compound, space group, case, functional, atomic volume [A^3/atom]
TaNbMo8, P4/m, 1 + 1 superlattice, r2SCAN, 16.1